DFT results

With DFT (PBEsol), we obtain for Ag₃Si (space group C2/m, No. 12) a B_0 of 117 GPa.
With r2SCAN+D3(BJ)-ATM, we obtain for Cs₄BeAs₂ (space group R3̄m, No. 166) (remark: without LO-TO splitting) a top zone-centre optical mode of 787 cm^-1.